Computed values

r²SCAN+rVV10 gives initially adsorbate-free monoclinic HfO2(001) (restructured, HCl uptake of 2.8 molecules nm⁻²) (cell area 1.05 nm²) a mean net atomic charge (Bader) before modification, surface Hf that gains 1 added Cl neighbours of 2.65 e, an average Bader charge on surface Hf atoms with 1 added Cl, after surface modification of 2.68 e, a pre-modification average Hf–O back-bond distance (bonds that remain unbroken) at surface Hf sites that bind 1 added Cl of 2.077 angstrom and a mean bond distance from surface Hf carrying 1 added Cl to its back-bonded O neighbors, intact bonds, after modification of 2.118 angstrom.